Compound	Symmetry	Theory	Result
monoclinic C<sub>16</sub>F<sub>8</sub>I<sub>2</sub>	P2<sub>1</sub>/c	HSE06+D3(BJ)	calculated band gap 2.91 eV
trigonal CaCsSbCl<sub>6</sub>	P312	MACE-MPA-0 (machine-learned potential)	elastic constant C44 3.55 GPa; Poisson's ratio (Hill average) 0.289; longitudinal speed of sound in a polycrystal 2.500 km/s; transverse speed of sound in a polycrystal 1.362 km/s; elastic Debye temperature 132.8 K